Relaxed structures from a DFT study of these cases:
- the reaction Hf* + 4 Cl* → Hf vacancy + HfCl4(g) at a top Hf atom (originally bonded to 4 O and 3 Cl) on chlorinated monoclinic HfO2(-111), with 9.2 Cl per nm²
- the reaction Hf* + 4 Cl* + 2 PF3(g) → Hf vacancy + HfCl4(PF3)2(g) at a top Hf atom (originally bonded to 4 O and 3 Cl) on chlorinated monoclinic HfO2(-111), with 9.2 Cl per nm²

They can include metastable forms and reference structures, such as a clean host or a free molecule. Learned potentials proposed many of the starting structures, and made any amorphous part.

A molecule (4 Cl, 6 F, 1 Hf and 2 P atoms), relaxed in r2SCAN+rVV10:
13
pbc="F F F"
Hf 0.42 0.414 1.183
Cl 0.254 2.551 2.098
Cl 1.499 -0.825 2.837
Cl 2.119 0.681 -0.464
Cl -1.819 -0.385 1.308
P -0.9 1.728 -0.949
F -2.284 2.37 -0.677
F -1.246 0.87 -2.198
F -0.195 2.924 -1.638
P 0.522 -2.1 -0.115
F 1.908 -2.739 -0.382
F -0.086 -2.18 -1.544
F -0.193 -3.308 0.543
